TiNbI6 [C2/m] | r²SCAN+U+rVV10 | nearest-neighbour bond length d(Nb–I) 2.81 Å | nearest-neighbour bond length d(Ti–I) 2.81 Å
monoclinic Hf4Nb2Ga3C3 [C2/c] | DFT (r2SCAN) | nearest-neighbour bond length d(Nb–C) 2.18 Å | nearest-neighbour bond length d(Hf–C) 2.25 Å | nearest-neighbour bond length d(Nb–Ga) 2.84 Å
monoclinic SrRuO3 [Cm] | DFT (r2SCAN) | nearest-neighbour bond length d(Ru–O) 1.93 Å | nearest-neighbour bond length d(Sr–O) 2.55 Å
orthorhombic LiBa2Si3 [Fddd] | DFT (r2SCAN) | nearest-neighbour spacing d(Si–Si) 2.39 Å | nearest-neighbour bond length d(Li–Si) 2.66 Å | nearest-neighbour bond length d(Ba–Si) 3.36 Å